DFT results

At the MACE-MPA-0+D3(BJ) (machine-learned potential) level, hexagonal ordered In$_{0.5}$Ga$_{0.5}$Te (P-6m2) shows a compression modulus of 26 GPa.

At the PET-OMat-S (machine-learned potential) level, monoclinic ordered NiSi$_{0.25}$Ge$_{0.75}$ (P2$_{1}$/m) shows a compression modulus of 139 GPa.

According to SevenNet-l3i5 (machine-learned potential), In4P3Sb (Amm2) has a compression modulus of 46 GPa.

At the PET-OMat-S (machine-learned potential) level, rhombohedral Mn$_{3}$MgNa$_{2}$O$_{8}$ (R-3m) shows a compression modulus of 111 GPa.

At the GGA-PBE level, monoclinic Pb$_{3}$Ge$_{5}$ (Cm) shows a compression modulus of 40 GPa.

At the PET-OMat-S (machine-learned potential) level, orthorhombic K$_{4}$Sb$_{3}$ (Cmcm) shows a compression modulus of 14 GPa.

According to MACE-MPA-0 (machine-learned potential), orthorhombic Ni$_{7}$Co$_{2}$Fe$_{3}$ (Amm2) has a compression modulus of 199 GPa.

According to PET-MAD-S 1.6 (machine-learned potential), trigonal CdZnSeTe (P3m1) has a compression modulus of 47 GPa.

At the r²SCAN level, cubic PtTiSi (F-43m) (with the lattice vectors of TiNiSi) shows a compression modulus of 357 GPa.

At the r²SCAN level, WZ InP shows a compression modulus of 68 GPa. In experiments on InP (cubic, F-43m), the bulk modulus is 71 GPa.

At the MACE-MPA-0 (machine-learned potential) level, monoclinic Sn$_{6}$In$_{3}$PdAu$_{2}$ (Cm) shows a compression modulus of 46 GPa.

At the GGA-PBE level, cubic SnSrO$_{3}$ (Pm-3m) (with the lattice vectors of BaSnO$_{3}$) shows a compression modulus of 113 GPa.

At the MACE-MPA-0 (machine-learned potential) level, orthorhombic Ga$_{2}$AgFe (Amm2) shows a compression modulus of 87 GPa.

At the PET-OMat-S (machine-learned potential) level, tetragonal Co$_{2}$Cu$_{2}$N (P4/mmm) shows a compression modulus of 171 GPa.

At the PET-OMat-S (machine-learned potential) level, monoclinic Mo$_{2}$TiHfSi$_{4}$ (Pm) shows a compression modulus of 174 GPa.

According to EAM (force field), WTaFe2 (Fm-3m) has a compression modulus of 226 GPa.

According to MACE-MPA-0 (machine-learned potential), tetragonal Mn$_{2}$NCl (P-4m2) has a compression modulus of 69 GPa.

According to EAM (force field), fcc Mg has a compression modulus of 38 GPa. In experiments on Mg (P63/mmc), the bulk modulus is 35.6 GPa (polycrystal).

According to GGA-PBE, Pb2SnTiO6 (Fm-3m) (remark: doubtful: the cell is unstable against strain in DFT) has a compression modulus of 159 GPa.

According to GGA-PBEsol, LuSc2F9 (Cmmm) has a compression modulus of 92 GPa.

At the EAM (force field) level, tetragonal PdCoFe$_{2}$ (P4/mmm) shows a compression modulus of 158 GPa.

According to PET-OMat-S (machine-learned potential), perovskite-type Rh$_{3}$YB (Pm-3m) has a compression modulus of 180 GPa.

At the PET-OMAD-S (machine-learned potential) level, tetragonal Al$_{2}$GaYN$_{4}$ (P-42m) shows a compression modulus of 163 GPa.

At the MACE-MPA-0 (machine-learned potential) level, InSe (Pnnm) shows a compression modulus of 21 GPa. Experiment gives InSe (γ, R3m) a bulk modulus of 24 GPa (single crystal, single-crystal XRD).